First-principles data

| Formula | Symmetry | System | Method | Remark | Work function [eV] |
|---|---|---|---|---|---|
| WMoSeTe$_{3}$ | - | Bi$_{Te}$ defect (site 1 of 3) in a sheet, 1/18 substitution | r²SCAN | doubtful | 5.2 |
| trigonal ZrTiMn$_{4}$ | P$\bar{3}$m1 | (10$\bar{1}$0) slab, thickness t = 12.4 Å | r²SCAN | - | 3.6 |
| TiPd2 | - | (001) film, about 9 Å thick, with Pt for the outermost Pd | r²SCAN | - | 4.9 |
| orthorhombic HfB | Cmcm | (0 0 1) slab, thickness t = 11.2 Å | HSE06 | - | 3.2 |
| tetragonal MgY$_{4}$In$_{3}$ | I4/mmm | (1 0 0) slab, thickness t = 10.5 Å | HSE06 | - | 3.7 |
| tetragonal BaAg$_{2}$BSe$_{4}$ | I$\bar{4}$2m | (1 0 0) slab, thickness t = 17.0 Å | r2SCAN+D3(BJ)+SOC | - | 5.3 |
| ScAu | - | (110) film, about 14 Å thick, with Ti for the outermost Sc | optB88-vdW | - | 3.9 |
| Ti$_{2}$WRh | - | slab model of the (110) surface, with a thickness of about 9 Å | r²SCAN | - | 4.5 |
| BaAg5Ga2 | Immm | (010) surface, 11.3 Å film | BEEF-vdW | - | 3.8 |
| MnAuO3 | P21/m | (100) surface, 13.3 Å film | PBEsol | not the ground state | 5.7 |
| trigonal LaAu$_{2}$ZnAl$_{2}$ | P$\bar{3}$m1 | (11$\bar{2}$0) slab, thickness t = 6.6 Å | r²SCAN | - | 4.1 |
| monoclinic Mg$_{2}$YGa$_{4}$ | C2/c | (1 0 0) slab, thickness t = 8.1 Å | PBEsol | - | 3.9 |
| tetragonal Ti$_{3}$Fe$_{2}$Ga | P4/mmm | (1 0 1) slab, thickness t = 8.3 Å | mBEEF | - | 3.8 |
| orthorhombic BaAg | Pnma | (0 1 0) slab, thickness t = 9.7 Å | PBEsol | - | 2.6 |
| tetragonal TaCuZn$_{2}$ | P4/mmm | (1 1 0) slab, thickness t = 3.9 Å | PBEsol | - | 4.3 |
| PdAu | - | slab model of the (100) surface, ~9 Å slab cut parallel to {0001} of the hexagonal parent structure, with Hg occupying the outermost Au sites | r²SCAN | doubtful: the cells may differ in a second way, such as a distortion that only some of them made, so their differences needn't come from the stated change | 4.7 |
| orthorhombic TaNiP | Pnma | (0 1 0) slab, thickness t = 7.1 Å | r²SCAN | - | 4.5 |
| Mg4In3Ga2 | C2/m | (100) surface, 9.2 Å film | MS-B86bl | - | 3.9 |
| orthorhombic Mg$_{2}$PtPd$_{3}$ | Cmmm | (1 0 0) slab, thickness t = 4.0 Å | r2SCAN+SOC | - | 4.5 |
| Nb5Ru6Pt | Immm | (001) surface, 12.7 Å film | r2SCAN+SOC | - | 4.6 |
| TaPt$_{2}$ | - | slab model of the (001) surface, approx. thickness 10 Å, Pd instead of the outermost Pt | HSE06 | - | 4.8 |
| TiSiO$_{4}$ | - | slab model of the (010) surface, thickness t ≈ 9 Å (ordered-cell indices), Se substitution at the outermost O sites | PBEsol | - | 5.1 |
| Hf$_{2}$TaS$_{3}$Te$_{3}$ | - | Bi$_{Te}$ defect (site 2 of 3) in a sheet, 1/9 substitution | r²SCAN | doubtful | 4.6 |
| TiTaWAl | - | slab model of the (110) surface, approx. thickness 12 Å, Ga instead of the outermost Al | PBEsol | - | 4.8 |